With B3LYP-D4/C-PCM, we obtain for the aqueous-phase reaction of OH⁻ with GeH₂(GeH₃)-GeH₃ (Ge cluster model) that breaks the Ge-Ge bond (3 additional explicit water molecules, 1 M etchant, direct pathway without adduct formation) (remark: this method missed its lab check; ωB97M-V's barriers for Ge and SiGe are far above those from measured etch rates) a Gibbs energy rise at 25 °C (between the two points that set ωB97M-V's barrier) of 111.9 kJ/mol.
Calculations on the reaction Al(N(CH3)2)2(Cp)* → Al(N(CH3)2)2* + (Cp)* on Al-terminated θ-CuAl2(001) with RPBE//rev-vdW-DF2 (remark: this method puts whole depositions too far uphill) yield a reaction energy (each species adsorbed separately) of -0.17 eV.